Simulation summary

Q: What does r2SCAN with spin–orbit coupling give for holes in the valence band of ZrAl8C7 in R-3m (remark: The undoped crystal's own electrons and holes change the coefficient by 10 μV/K or more up to 10²⁰ per cm³ at 300 K, up to 10²¹ at 600 K and up to 10²¹ at 900 K, and the second set's often at heavier doping and lower temperature too. Those values, of which some even have their sign reversed, hang on the overlap, and on giving electrons and holes the same relaxation time. r2SCAN can close a real gap. HSE06 gives these bands a gap of 0.30 eV)?
A: The max. power factor/τ (T = 300 K) is 8.1 ×10¹⁰ W/(m K² s), the max. power factor/τ (T = 600 K) is 13 ×10¹⁰ W/(m K² s) and the max. power factor/τ (T = 900 K) is 11 ×10¹⁰ W/(m K² s).

Q: What does HSE06 with spin–orbit coupling give for holes in the valence band of Ba2ZnZrS5 in Cmc2_1?
A: The max. power factor/τ (T = 600 K) is 16 ×10¹⁰ W/(m K² s) and the max. power factor/τ (T = 900 K) is 24 ×10¹⁰ W/(m K² s).